Computed values

amorphous gallium zinc oxide with an atomic Ga:Zn ratio of 1:5, Zn atom (bonded to 5 O; 3.78 Å from the defect) at an O vacancy holding two H (charge 0; as two H on metals; the missing O was bonded to 4 Zn; nearest metals Zn at 2.0 Å, Zn at 2.1 Å, Zn at 2.4 Å, Zn at 2.8 Å and Zn at 2.9 Å)
functional: r2SCAN
remark: such values missed their lab check; a learned potential made the glass; includes a lasting rearrangement of the glass
⁶⁷Zn NQCC (C_Q): 25.8 MHz
η (EFG): 0.56